Compound, Space group, Theory, Remark, Result
Ce2Th3O9, #119, HSE06, -, computed E_gap 1.9 eV
K2PbIn2O6, #12, r²SCAN, -, average partial charge on potassium by Bader partitioning 0.85 e; average partial charge on lead by Bader partitioning 2.04 e; average partial charge on indium by Bader partitioning 1.90 e; average partial charge on oxygen by Bader partitioning -1.26 e
silver hexafluorogermanate (Ag2GeF6), #14, r²SCAN, -, ρ_calc 5.57 g/cm3
Zr3Fe8Ga, #156, r²SCAN, "metallic, and in good metals electrons carry most of the heat", K/μ 1.98; longitudinal sound velocity 5.50 km/s; transverse speed of sound 3.02 km/s; average speed of sound 3.37 km/s; θ_D 412 K; minimum lattice thermal conductivity κ_min 1.1 W/(m K)
Ca3PdIn3Ge2, #189, r²SCAN, -, Ge 4s electron count per atom (filled states) 1.5; occupied Ge 4s band center relative to the Fermi level -8.22 eV; Ge 4p electron count per atom (filled states) 3.6; occupied Ge 4p band center relative to the Fermi level -2.05 eV
Fe5Co6Zn, #71, r²SCAN, -, Drude plasma frequency 5.73 eV; root mean square (RMS) electron velocity on the Fermi surface 9.95 ×10⁵ m/s; λ × ρ_0 15.6 ×10⁻¹⁶ Ω m²; minimum unscreened plasma frequency 5.60 eV; largest principal value of ω_p 5.81 eV; figure of merit ρλ along the optimal transport axis 15.2 ×10⁻¹⁶ Ω m²
Y2Rh5Ga4, #69, r²SCAN, -, E_f -0.8 eV atom⁻¹
Ca2CoPt3Si4, #115, r²SCAN, -, average partial charge on calcium by Bader partitioning 1.42 e; average partial charge on cobalt by Bader partitioning -0.17 e; average partial charge on platinum by Bader partitioning -1.97 e; average partial charge on silicon by Bader partitioning 0.81 e